compound	symmetry	case	method	remark	result
Ba$_3$SrBi$_2$S	Immm	-	PBEsol	doubtful	hole mass (harmonic mean over directions) 0.425 m_e
HoPt2	Fd-3m	neutral Pt vacancy, 24-atom cell	PBEsol	-	mean outward shift of the defect site's first shell of neighbours -0.057 Å; largest shift of a host atom 0.059 Å
TiTaNbMo$_6$	Fmm2	-	HSE06	doubtful: it includes the strain energy of another functional's geometry	formation energy -0.07 eV/atom
CaY$_2$Cu	P4/mmm	(110) face, 12.4 Å film	LDA	-	density of states within about 0.2 eV of the Fermi level 1.172 states/eV per atom